CCSD(T)//ωB97X-D3(BJ) gives the formation of the B(NH$_2$)⁺/Cl⁻ ion pair in electron collisions with free BCl(NH$_2$) molecules (remark: not checked against measurements) an E$_{th}$ (thermochemical, 0 K) of 9.15 eV. r2SCAN-D4//ωB97X-D3(BJ) gives the Ru(CO)⁻ + NH$_3$⁺ ion-pair channel of gas-phase Ru(CO)(NH$_3$) under electron impact (remark: not checked against measurements) an E$_{th}$ (thermochemical, 0 K) of 9.98 eV. B2GP-PLYP-D3(BJ)//ωB97X-D3(BJ) gives the gas-phase dissociative ionization e⁻ + GeMe2Et → GeMeEt⁺ + CH3 + 2 e⁻ (remark: not checked against measurements) an E$_{th}$ (thermochemical, 0 K) of 9.70 eV. B2GP-PLYP-D3(BJ)//ωB97X-D3(BJ) predicts that the process ScI$_2$(g) + e⁻ → ScI(g) + I⁺(g) + 2e⁻ (remark: not checked against measurements; includes a large, rough spin-orbit shift; a ground state's spin is unsure) has an E$_{th}$ (thermochemical, 0 K) of 13.99 eV.